DFT results

cubic zinc sulphide, point defect Vac_S, charge -2, atom: S with 4 Zn at 2.32 to 2.73 Å, 3.6 Å from the defect | HSE06 ΔSCF on r²SCAN geometries (remark: such values missed their lab check, which had only other elements) | S 2p BE shift vs. pristine crystal: -0.97 eV
cubic rhodium aluminide in Pm-3m, Y diffusing by the vacancy mechanism, on Rh's site, paired with a vacancy of Rh | RPBE on r²SCAN geometries (remark: not checked against measurements; an upper bound; activation energies built on it missed their lab check) | Em (3D): 3.33 eV | energy of the highest solute–vacancy exchange transition state above the lowest-energy solute–vacancy pair: 1.72 eV
(001)-oriented polar orthorhombic ZrO2 (space group Pca2_1) between short-circuited zirconium-terminated ZrN(111) electrodes, 8 cation planes thick, rock-salt ZrN strained to fit the film, abrupt single-domain model, polarization counted from cubic fluorite | PBEsol on r²SCAN+rVV10 geometries (remark: not checked against measurements; the electrode is strained by up to 6.2%; a band edge is near the Fermi level in r2SCAN+rVV10, so carriers may spill into the film) | out-of-plane electric field E_film (negative if opposed to the polarization P): -2.8 MV/cm
Si dangling bond (backed by three C) with added SH near the interface of Al2O3 on 4H-SiC(0001), 0.9 Å into the 4H-SiC from interface 1, the Si face, (0001), of 4H-SiC against Al2O3 | r2SCAN (remark: one site in one model; the site was built around H, so may be tight; a lower structure may be missing; the passivant also bonds to other atoms; a nearby site is lower; a lower state of another sort isn't counted; its depth differs with its charge; not checked against measurements) | passivation reaction energy (negative if exothermic) exchanging atoms with orthorhombic S8 and H2 molecules (Fermi level at mid-gap of 4H-SiC): 0.08 eV | passivation energy using H2S, liberating 1/2 H2, negative when exothermic, with EF at gap centre of 4H-SiC: 0.36 eV